First-principles data

PET-OMAD-S+D3(BJ) (machine-learned potential) gives KAuCl4 (potassium tetrachloroaurate) in I4/mcm a lowest ω$_{opt}$(Γ) (< 0 if imaginary) of 18.84 cm-1.